Computed values

β-Si$_3$N$_4$(10$\bar{1}$0) surface with 4.5 NH$_2$ and 4.5 NH groups per nm², surface Si atom (bonded to 3 N, and to S of the adsorbate; 1.7 Å below the adsorbate-free surface's top heavy atom) beside the adsorbed product of the step NH2* + H2S → SH* + NH3, adsorbate coverage of 0.76 per nm² by r2SCAN on r2SCAN+rVV10 geometries (remark: the product may have lower forms) → ground-state Bader charge of Si 2.97 e, q$_{Bader}$(Si) with the core hole (hole charge included) 2.56 e
H:Si$_{0.5}$Ge$_{0.5}$(100)-(2×1) with both atoms of every dimer singly H-terminated, surface Si atom (bonded to H, Si and Ge, and to C of the adsorbate; 0.1 Å above the adsorbate-free surface's top heavy atom) beside reacted ZnMe2 (split into CH3Zn (on Ge) and CH3 (on Si)), adsorbate coverage of 0.82 per nm² by r2SCAN on r2SCAN+rVV10 geometries (remark: one random arrangement of the alloy; other products may be lower) → ground-state Bader charge of Si 1.44 e, q$_{Bader}$(Si) with the core hole (hole charge included) 0.31 e
pristine Cu$_2$O (111) facet, Si atom (in SiH3; bonded to 3 H, and to O and Cu of the surface) of reacted SiH4 (split into SiH3 (on Cu and O) and H (on Cu)), adsorbate coverage of 0.81 per nm² by r2SCAN on r2SCAN+rVV10 geometries (remark: another termination may be more stable; the surface is metastable, as it has a lower form; includes a rearrangement of the slab; other products may be lower) → ground-state Bader charge of Si 2.74 e, q$_{Bader}$(Si) with the core hole (hole charge included) 1.92 e, gain in QTAIM electron population of the adsorbate due to the core hole (exaggerates the charge transfer) 0.56
clean (001) face of TiSi$_2$ in the C54 structure, surface Si atom (bonded to 2 Si and 4 Ti, and to Si of the adsorbate; 0.1 Å above the adsorbate-free surface's top heavy atom; one of 2 alike) beside intact adsorbed SiF2, adsorbate coverage of 0.64 per nm² by r2SCAN on r2SCAN+rVV10 geometries (remark: the thin slab distorts; the surface is metastable, as it has a lower form; a bond of the surface opens) → ground-state Bader charge of Si -0.31 e, q$_{Bader}$(Si) with the core hole (hole charge included) -1.22 e
monoclinic ZrO2 in P21/c, Nb on Zr's site next to Si on Zr's site, charge +1, atom: Si with 4 O at 1.64 to 1.71 Å, part of the defect by r²SCAN → ground-state Bader charge of Si 3.16 e
NiSi(010) (clean surface, Pnma indexing, b = shortest axis), surface Si atom (bonded to 4 Ni and Si, and to N of the adsorbate; 0.1 Å above the adsorbate-free surface's top heavy atom; one of 2 alike) beside reacted Ta(NMe2)5 (split into C8H24N4Ta (on Ni and Si) and C2H6N (on Ni and Si)), adsorbate coverage of 0.44 per nm² by r2SCAN on r2SCAN+rVV10 geometries (remark: the thin slab distorts; the surface is metastable, as it has a lower form; other products may be lower) → ground-state Bader charge of Si 0.92 e, q$_{Bader}$(Si) with the core hole (hole charge included) 0.26 e, initial-state ΔBE(Si 2p3/2) range across like atoms (max − min) 0.10 eV
ZrB2 in P6/mmm, Si migration by the vacancy mechanism, on Zr's site, paired with a vacancy of Zr by r²SCAN → QTAIM charge of Si in the ground-state configuration 1.28 e, magnetic moment of the silicon atom in the minimum-energy configuration 0 μ_B, ground-state relaxation volume -4.1 Å3, shortest Si-B distance in the lowest-energy state 2.03 Å
clean Co(0001), Si atom (bonded to 3 H and N, and to 2 Co of the surface) of intact adsorbed trisilylamine, adsorbate coverage of 1.19 per nm² by r2SCAN on r2SCAN+rVV10 geometries (remark: at best metastable, as a reacted form is lower) → ground-state Bader charge of Si 2.28 e, q$_{Bader}$(Si) with the core hole (hole charge included) 1.24 e, gain in QTAIM electron population of the adsorbate due to the core hole (exaggerates the charge transfer) 1.07
dimerized Si(100) (2×1) fully covered by NH$_2$/H pairs, one per dimer, with the NH$_2$ groups in line along one side of the row, surface Si atom (bonded to 2 Si, and to F and N of the adsorbate; 3.0 Å below the adsorbate-free surface's top heavy atom) beside reacted NF3 (split into N (on Si) and 3 × F (on Si)), adsorbate coverage of 0.85 per nm² by r2SCAN on r2SCAN+rVV10 geometries (remark: other products may be lower) → ground-state Bader charge of Si 1.53 e, q$_{Bader}$(Si) with the core hole (hole charge included) 0.78 e
4H-SiC, S–N defect pair (S$_\text{C}$–N$_\text{i}$), polytype 4H, defect charge -1, C position with 4-fold Si coordination at 1.88-1.90 Å by r²SCAN → mean Bader charge on 2 Si atoms at 1.7 Å from the defect centre 2.78 e, mean Bader charge on 2 Si atoms at 2.7 Å from the defect centre 2.78 e, mean Bader charge on 4 C atoms at 2.7 Å from the defect centre -2.71 e, Q_Si (Bader, single atom at r = 2.8 Å from the defect centre) 2.73 e, Q_Si (Bader, single atom at r = 2.9 Å from the defect centre) 2.73 e, Q_C (Bader, single atom at r = 3.6 Å from the defect centre) -2.71 e